DFT results

At the DFT-r2SCAN level, LaPt2Sb2 (P4/nmm) shows an unscreened plasma frequency of 3.85 eV, an rms electron group velocity at EF of 6.55 ×10⁵ m/s, a ρ0 × λ of 23.4 ×10⁻¹⁶ Ω m², a min. plasma freq. of 2.66 eV, a maximum plasma frequency of 4.33 eV and a ρλ product along the best axis of 18.6 ×10⁻¹⁶ Ω m².